Simulation summary

Th4As3P (Im-3m) by PET-MAD-S 1.6 (machine-learned potential) (remark: doubtful: the cell and its end members may not have kept one structure) => ΔE<sub>mix</sub> vs. Pm-3m ThP and Pm-3m ThAs 1.503 meV per atom